Computed values

a single Zr adatom at a close-packed step of fcc Co(100) was studied in transition-state theory on RPBE (remark: the same calculation in r2SCAN+rVV10 missed its lab check on barriers), where its hopping rate per path along the step edge, at its foot, at 25 °C equals 3.7e+09 s⁻¹, its hopping rate per path along the step edge, at its foot, at 100 °C equals 1.2e+10 s⁻¹ and its hopping rate per path along the step edge, at its foot, at 250 °C equals 4.7e+10 s⁻¹. Within transition-state theory on RPBE with PBEsol's prefactor, a lone Nb adatom at a square-microfaceted A step on Ru(0001) (remark: the same calculation in r2SCAN+rVV10 missed its lab check on barriers) is found to have a hopping rate per path along the step edge, at its foot, at 25 °C of 0.034 s⁻¹, a hopping rate per path along the step edge, at its foot, at 100 °C of 23 s⁻¹, a hopping rate per path along the step edge, at its foot, at 250 °C of 39000 s⁻¹ and a hopping rate per path along the step edge, at its foot, at 400 °C of 2.4e+06 s⁻¹.